Computed values

Q: What does HSE06 give for a neutral Ge vacancy in GeSi5 (space group P2) (48-atom cell)?
A: The theoretical gap between filled and empty levels is 0.077 eV.